Q: What does SevenNet-l3i5 (machine-learned potential) give for Ni₃In₂Sn (space group R32)?
A: The energy of formation is -0.11 eV/atom.

Task: estimate the r²SCAN+rVV10 result for NiSiO₃ (space group R3̄).
Answer: volume 8.6 Å³/atom

Q: What does r²SCAN give for TiFeB₂ (space group Amm2)?
A: The lowest optical phonon at the zone centre (negative if imaginary) is 240.4 cm⁻¹.

Task: estimate the SCAN result for Ti2Cd (space group I4/mmm).
Answer: density of states within about 0.2 eV of the Fermi level 0.570 states/eV per atom and mean Fermi velocity 2.920 10⁵ m/s

Task: estimate the PBEsol result for VPt (space group P4/mmm).
Answer: energy of formation -0.58 eV/atom

Q: What does HSE06 give for Fr₂K₂OCl₂ (space group I4/mmm)?
A: The lowest optical phonon at the zone centre (negative if imaginary) is 28.53 cm⁻¹.

Task: estimate the HSE06 result for PbMnF6 (space group R-3) (remark: doubtful).
Answer: mean electron mass 1.04 m_e

Q: What does BEEF-vdW give for Pd2AuIn3 (space group P-3m1) (remark: without LO-TO splitting)?
A: The top optical phonon is 130 cm-1.

Task: estimate the LDA result for V2Rh3 (space group Immm) (at 12 GPa).
Answer: density of states within about 0.2 eV of the Fermi level 1.039 states/eV per atom

Task: estimate the r²SCAN result for layered hexagonal MgMoN₂ (under biaxial strain of -3% in the (101̄0) plane).
Answer: calculated band gap 0.78 eV

Q: What does r²SCAN give for YInSc2Ga2N6 (space group Cm)?
A: The energy of formation is -1.05 eV/atom.

Q: What does LDA give for Ir4P4TeS3 (space group R3)?
A: The hole mass (harmonic mean over directions) is 0.607 m_e and the energy of mixing from IrPTe and IrPS in the P213 structure is 74.52 meV/atom.

Q: What does PBEsol give for GaAl₃N₄ (space group P3m1) (uniaxially strained by +1.2% along [0001])?
A: The energy relative to the unstrained cell is 1.560 meV/atom and the uniaxial stress, positive in tension is 4.022 GPa.

Q: What does PBEsol give for Y₃PdCd₂ (space group P4/mmm)?
A: The density of states within about 0.2 eV of the Fermi level is 0.790 states/eV per atom, the shear modulus (Hill average) is 27.22 GPa, the Young's modulus (Hill average) is 72.65 GPa, the elastic constant C11 is 99.67 GPa, the elastic constant C12 is 64.07 GPa and the elastic constant C13 is 61.22 GPa.

Task: estimate the r²SCAN result for Cd2SSe (space group Pmm2).
Answer: lowest optical phonon at the zone centre (negative if imaginary) 31.89 cm⁻¹, mean lattice thermal conductivity at 300 K 6.845 W/(m K) and mean lattice thermal conductivity at 300 K with a single isotope of each element 7.014 W/(m K)

Task: estimate the PBEsol result for TiWZn₄ (space group F4̄3m).
Answer: density of states within about 0.2 eV of the Fermi level 0.441 states/eV per atom

Q: What does SevenNet-l3i5 (machine-learned potential) give for Sr₂HfPtO₆ (space group C2/m) ((001) biaxial strain, ε∥ = +3%, ε⊥ = 0)?
A: The energy relative to the unstrained cell is 25.60 meV/atom and the mean in-plane stress, positive in tension is 9.660 GPa.

Q: What does r²SCAN give for YSc3InN5 (space group Imm2) (remark: without LO-TO splitting)?
A: The top optical phonon is 627 cm-1.

Task: estimate the r²SCAN result for monoclinic ZrO₂ (space group P2₁/c) (uniaxially strained by -2.4% along [010]).
Answer: lowest optical phonon at the zone centre (negative if imaginary) 87.31 cm⁻¹, mean lattice thermal conductivity at 300 K 10.64 W/(m K) and mean lattice thermal conductivity at 300 K with a single isotope of each element 10.75 W/(m K)
Experimentally, ZrO2 (monoclinic, P21/c) has a thermal conductivity of 7.1 W/(m K) (ceramic, 298 K, undoped).

Task: estimate the MACE-MPA-0 (machine-learned potential) result for PbSi₃CGe₃ (space group Pmm2) (remark: without LO-TO splitting).
Answer: top optical phonon 613 cm-1

Task: estimate the HSE06+D3 result for CS₁₄ (space group R3̄m) (external pressure of 3 GPa).
Answer: calculated band gap 3.38 eV

Q: What does optB88-vdW give for Re₃N (space group P6̄m2)?
A: The volume is 12.4 Å³/atom.

Q: What does LAK give for PtAg₃ (space group P6₃/mmc) (remark: doubtful: it includes the strain energy of another functional's geometry)?
A: The energy of formation is 0.02 eV/atom.

Task: estimate the HSE06 result for CdZn₃SeTeS₂ (space group Amm2).
Answer: highest zone-centre vibration of the computed cell 288.1 cm⁻¹ and energy of mixing from CdZn3SeTe3 and CdZn3SeS3 in the Amm2 structure 7.538 meV/atom